Computed values

1. ordered Cd0.6Zn0.4Te [I-4m2]: r2SCAN+rVV10 harmonic mean of the directional hole effective masses 0.219 m_e
2. P2Zr [P6/mmm]: DFT-LDA softest optical mode frequency at q = 0 (negative if unstable) 117.9 cm-1
3. Au4Mg2Rh [I4/mmm]: TM mean atomic volume 17.7 Å^3/atom
4. Cd3ZnSTe3 [R3m]: PET-OMAD-S (machine-learned potential) (remark: without LO-TO splitting) highest Γ-point phonon frequency 267 cm-1
5. ZnIn6SiN8 [P-42m]: GGA-PBEsol softest optical mode frequency at q = 0 (negative if unstable) 89.09 cm-1
6. F4Fr2Zn [I4/mmm]: r²SCAN static εr 9.6
7. Ag2SrTe2 [Fmmm]: GGA-PBEsol mean atomic volume 26.4 Å^3/atom
8. Al5As2P3 [R3m]: HSE calculated lowest direct band-gap energy E_dir 3.030 eV